First-principles data

When Ca3V2Si3O12 (space group P-1) is calculated with r2SCAN+U, the electron effective mass at 6° from [110] is 8.1 m_e, the electron effective mass at 7° from [011] is 18 m_e and the electron effective mass at 4° from [101] is 38 m_e. When ZrTiRu (space group Cmcm) is calculated with r²SCAN, the bulk resistivity times mean free path along the axis where the product is largest is 21.3 ×10⁻¹⁶ Ω m². We ran r²SCAN on Li3Rh2PaS6 (space group C2/m) and found that its nearest-neighbour Rh–S distance is 2.46 Å, its nearest-neighbour Li–S distance is 2.50 Å and its nearest-neighbour Pa–S distance is 2.66 Å. We ran r²SCAN on Y5Se2S5 (space group C2/m) and found that its real part of the relative permittivity at 633 nm is 4.7 and its imaginary part of the relative permittivity at 633 nm is 1.0. We ran r²SCAN on BaSnF4 (space group Amm2) and found that its shear modulus is 15.8 GPa, its E is 42.3 GPa, its Poisson's ratio ν is 0.34, its crystallographic density D_x is 4.81 g cm⁻³, its bulk modulus is 41.3 GPa and its universal elastic anisotropy (A_U) is 0.59. Experiment gives BaSnF4 (tetragonal, P4/nmm) a density of 5.15 g/cm³ (X-ray density). When Rb2KAgF5 (space group C2/m) is calculated with r²SCAN, the CBM effective mass is 0.80 m_e. When YZr (space group Pbcm) is calculated with r²SCAN, the Y 4d orbital occupancy per atom is 2.0, the mean energy of the filled yttrium 4d states measured from the Fermi level is -1.07 eV, the Zr 4d orbital occupancy per atom is 3.1 and the mean energy of the filled zirconium 4d states measured from the Fermi level is -1.22 eV. We ran r²SCAN on MgHfIn2 (space group P4/mmm) and found that its bulk resistivity times mean free path along the axis where the product is largest is 16.2 ×10⁻¹⁶ Ω m². We ran HSE06 on GdPaO4 (space group R-3m) and found that its computed E_gap is 5.0 eV. When WRh2Pd (space group Pmmn) is calculated with r²SCAN, the spectral position of the reflectivity minimum is 700 nm and the R at the reflectance dip is 58 %. When KVCl2F (space group P4/mmm) is calculated with r2SCAN + spin-orbit coupling, the μ_orb of V (spins ∥ c) is -0.027 Bohr magnetons and the m_orb(V) for M ∥ a is -0.027 Bohr magnetons. We ran r2SCAN+U+rVV10 on KCdCoCl5 (space group C2/c) and found that its T_N is 1.9 K, its mean-field critical temperature is 2.7 K, its Weiss temperature is -2.7 K, its magnon band width is 0.47 meV, its maximum magnon velocity is 0.37 km s⁻¹ and its minimum spin-wave velocity is 0.10 km s⁻¹. We ran r²SCAN on Ti3Mn2In (space group P4/mmm) (remark: metallic, and in good metals electrons carry most of the heat) and found that its bulk modulus divided by modulus of rigidity is 2.06, its longitudinal speed of sound is 6.08 km s⁻¹, its transverse sound velocity is 3.30 km s⁻¹, its Debye velocity is 3.68 km s⁻¹, its Debye temperature is 445 K and its minimum lattice thermal conductivity κ_min is 1.2 W/(m K). When Ni2AlO4 (space group Imma) is calculated with HSE06, the computed E_gap is 0.4 eV. We ran r2SCAN+U+rVV10 on C4H12N2O6V2 (space group P21/c) and found that its computed E_g^dir is 3.74 eV. We ran r²SCAN on Cs2KRuOF5 (space group I4mm) and found that its computed E_g^dir is 1.59 eV. We ran r²SCAN on ScNi6Si6 (space group P6/mmm) and found that its cell volume per atom is 12 Å^3/atom. We ran HSE06 on C7H9Cl3GaN (space group P-1) and found that its computed E_g^dir is 4.78 eV and its computed E_g^SOC is 4.78 eV. When Zr2ZnGa2 (space group C2/m) is calculated with r²SCAN, the absorptive part of the interband relative permittivity at 0.5 eV is 69, the absorptive part of the interband relative permittivity at 0.75 eV is 35, the absorptive part of the interband relative permittivity at 1 eV is 29, the absorptive part of the interband relative permittivity at 1.25 eV is 22, the absorptive part of the interband relative permittivity at 1.5 eV is 19 and the absorptive part of the interband relative permittivity at 2 eV is 19. We ran r²SCAN on La5Ru3Ge2 (space group I213) and found that its average QTAIM charge of La is 1.13 e, its average QTAIM charge of Ru is -1.37 e and its average QTAIM charge of Ge is -0.77 e. When HfTaMn (space group I4mm) is calculated with r²SCAN, the Hf 5d orbital occupancy per atom is 3.2, the mean energy of the filled hafnium 5d states measured from the Fermi level is -1.95 eV, the Ta 5d orbital occupancy per atom is 4.0, the mean energy of the filled tantalum 5d states measured from the Fermi level is -2.06 eV, the Mn 3d orbital occupancy per atom is 6.0 and the mean energy of the filled manganese 3d states measured from the Fermi level is -1.49 eV. We ran r²SCAN on Cr2NiRh (space group P4/mmm) and found that its real part of the relative permittivity at 633 nm is 11 and its imaginary part of the relative permittivity at 633 nm is 24. When CoC34O4 (space group R-3m) is calculated with r2SCAN + spin-orbit coupling, the spin splitting of the valence band is 0.00 meV, the coefficient α of the SOC-induced valence-band spin splitting is 0.00 eV Å, the conduction-band spin splitting is 0.00 meV and the spin-splitting strength α in the conduction band is 0.00 eV Å. We ran r2SCAN+rVV10 on NiSBr (space group Pmmn) and found that its magnetic moment is 0.0 μB per atom.